When Ba2Pt2Ga3Sn (P1) is calculated with r2SCAN meta-GGA, the computed band gap is 0.0 eV.

We ran DFT (PBEsol) on indium replacing lead in LaPdPb intermetallic (P31m) (1/9 substitution) and found that its energy of substitution is -0.2 eV.

When an ultrathin sheet of hafnium platinum sulfide (HfPt$_{3}$S$_{8}$) (C2/m) (2-layer) is calculated with r2SCAN+D3(BJ), the conduction band minimum below the vacuum level is 5.3 eV.

When a (010)-oriented surface of silver fluoride (Ag$_{5}$F$_{6}$) (C2/m) (t$_{film}$ = 9.7 Å) is calculated with HSE06 hybrid DFT, the density of states N(E) averaged over approximately E$_{F}$ ± 0.2 eV is 0.335 states/eV per atom.

When YCuSTe(100) surface (P2$_{1}$/c) (t$_{film}$ = 12.4 Å) is calculated with HSE06 hybrid DFT, the surface formation energy is 0.7 J/m^2.

We ran SCAN+rVV10 on Ti substituting for Lu in LuO2 (C2/m) (1 in 8) and found that its net spin magnetisation per cell is 1 μB and its largest atomic spin magnetic moment is 0.248 μB.

When a (10$\bar{1}$0)-oriented surface of Hf$_{3}$RhPd$_{2}$Al$_{3}$ intermetallic (P$\bar{6}$2m) (t$_{film}$ = 18.6 Å) is calculated with DFT (PBEsol), the density of states N(E) averaged over approximately E$_{F}$ ± 0.2 eV is 0.677 states/eV per atom.

When WSiGe (P3$_{2}$12) is calculated with r2SCAN meta-GGA, the average volume per atom is 14 Å³ per atom.

We ran HSE06 hybrid DFT on a neutral iridium-on-zirconium antisite in zirconium iridium platinum silicide (Zr$_{2}$Ir$_{3}$PtSi$_{4}$) (P$\bar{4}$m2) (vs. pure elements, 40 atoms/cell) (remark: doubtful: it includes the strain energy of another functional's geometry) and found that its formation energy is 4.0 eV.

When a (010)-oriented surface of indium aluminum arsenide (In$_{2}$AlAs$_{3}$) (Imm2) (t$_{film}$ = 12.6 Å) is calculated with r2SCAN meta-GGA, the conduction band minimum below the vacuum level is 3.9 eV.

We ran HISS on nitrogen replacing carbon (next to 6 Ti) in zirconium titanium carbide (ZrTi$_{3}$C$_{2}$) (P$\bar{3}$m1) (1/12 substitution) and found that its density of states N(E) averaged over approximately E$_{F}$ ± 0.4 eV is 0.490 states/eV per atom.

We ran DFT (PBEsol) on Nb$_{5}$Fe intermetallic (Cmmm) and found that its cell length a is 4.545 Å, its unit-cell parameter b is 13.39 Å, its unit-cell edge length c is 3.196 Å, its density is 8.886 g/cc, its nearest-neighbor distance averaged over all atoms is 2.690 Å and its closest atom–atom distance is 2.659 Å.

We ran r2SCAN meta-GGA on Ti$_{4}$Ag$_{3}$Au$_{5}$ intermetallic (Imm2) and found that its density of states N(E) averaged over approximately E$_{F}$ ± 0.4 eV is 0.409 states/eV per atom.

We ran SevenNet-l3i5 (machine-learned potential) on KRbAsOF$_{5}$ (Imm2) and found that its average volume per atom is 18 Å³ per atom.

When the (100) surface of SrCoRuGe2 (I-4m2) (4.1 Å film) is calculated with r2SCAN meta-GGA, the surface formation energy is 1.4 J/m^2.

We ran r2SCAN meta-GGA on a neutral germanium-on-cobalt antisite in iron cobalt germanide (Fe$_{6}$CoGe) (P4/mmm) (vs. pure elements, 32 atoms/cell) and found that its formation energy is 0.5 eV.

When a (101)-oriented surface of Ta$_{4}$FeZn intermetallic (P4/mcc) (t$_{film}$ = 5.8 Å) is calculated with HSE12, the density of states N(E) averaged over approximately E$_{F}$ ± 0.2 eV is 0.595 states/eV per atom.

We ran r2SCAN meta-GGA on a (11$\bar{2}$0)-oriented surface of magnesium cadmium selenide (MgCdSe$_{2}$) (R$\bar{3}$m) (t$_{film}$ = 5.9 Å) and found that its nearest-neighbor distance averaged over all atoms is 2.702 Å, its slab thickness between the outermost nuclei is 3.962 Å and its closest atom–atom distance is 2.574 Å.

When a (100)-oriented surface of Ca$_{6}$ZnAl intermetallic (I4/mmm) (t$_{film}$ = 13.2 Å) is calculated with WC (remark: doubtful), the density of states N(E) averaged over approximately E$_{F}$ ± 0.2 eV is 0.986 states/eV per atom.

We ran PBEsol+D3(BJ) on In2Ga2TeSe2S (Pm) and found that its harmonic average of the effective mass of holes over crystal directions is 0.216 m_e.

We ran r2SCAN meta-GGA on the neutral tungsten vacancy in WAl$_{3}$ intermetallic (Pmm2) (32-atom supercell, W-rich conditions) and found that its formation energy is 1.4 eV.

When a (001)-oriented surface of barium strontium germanide (BaSrGe$_{3}$) (Cmcm) (t$_{film}$ = 10.5 Å) is calculated with HISS, the computed band gap is 0.0 eV.

When the (010) surface of Pd5Sn (C2/m) (8.0 Å film) is calculated with rev-vdW-DF2, the computed band gap is 0.0 eV.

We ran MACE-MPA-0 (machine-learned potential) on ZrCu$_{2}$Sn intermetallic (P6$_{3}$/mmc) (remark: without LO-TO splitting) and found that its top zone-centre optical mode is 204 cm⁻¹.